Computed values

Calculations on SnSiGe2 (P3m1) ((0001) plane strained biaxially by +2%) with r2SCAN yield an atomic volume of 26 Å3/atom.